compound & method & remark & thermochemical reaction threshold ΔE(0 K) [eV] \\
\hline
electron-impact dissociative attachment of AlFBr gas forming AlF and Br⁻ & B2GP-PLYP-D3(BJ)//ωB97X-D3(BJ) & not checked against measurements & -0.99 \\